Calculations on ferroelectric orthorhombic (Pca2_1) Hf0.5Zr0.5O2(001) sandwiched between RuAl(110) electrodes under short-circuit conditions (10 cation planes thick, ordered alloy, CsCl-type RuAl strained to fit the film, abrupt single-domain model, polarization counted from cubic fluorite, at the interface that the polarization points away from) with r2SCAN+rVV10 (remark: not checked against measurements) yield an areal density of contacts from the film's Zr to the electrode's Al of 2.5 per nm², a shortest length of contacts from the film's Zr to the electrode's Al of 2.96 Å, a mean length of contacts from the film's Zr to the electrode's Al of 2.98 Å, an areal density of contacts from the film's Hf to the electrode's Al of 5.0 per nm², a shortest length of contacts from the film's Hf to the electrode's Al of 3.08 Å and a mean length of contacts from the film's Hf to the electrode's Al of 3.23 Å.